- low-density a-InGaZnO4 (ρ = 5.24 g/cm³), O atom (bonded to 1 Ga and 2 Zn; to 1 In, 1 Ga and 2 Zn without the defect; 3.18 Å from the defect) at an O vacancy (charge +2; the missing O was bonded to 2 In and 2 Zn; nearest metals In at 2.4 Å, Zn at 2.4 Å, Zn at 2.5 Å, In at 2.7 Å and Ga at 3.4 Å): r²SCAN (remark: such values missed their lab check; a learned potential made the glass) quadrupole coupling C_Q of ¹⁷O 4.64 MHz, field-gradient asymmetry η 0.82